DD-r2SCAN + one-dimensional multiphonon theory with HSE06 coupling predicts that the complex formed by a phosphorus substitutional on nitrogen and the gallium self-interstitial in wurtzite GaN [No. 186] (net spin 0 μB at charge +3 and 1 μB at charge +2, in a metastable form at charge +3) (remark: one charge is never the lowest (negative U); other routes probably dominate; such values missed their lab check badly, and real capture can be far faster) has a direct nonradiative multiphonon electron capture cross section at T = 300 K, initial charge state +3 of 7.7e-17 cm².
DFT-r2SCAN gives the recoil ejection of H from the surface of Si(100)(2×1) with H–Si–Si–H dimers after taking up 1.7 × 10¹⁴ HCl/cm² (kick along the outward normal to the H atom, which has 1 H-Si bond to the surface and lies 0.56 Å below the highest atom, 1.18 nm² cell at 0 K) an initial length of the H–Si bond to the surface of 1.49 angstrom and a pre-kick Bader charge of the kicked H of -0.60 e.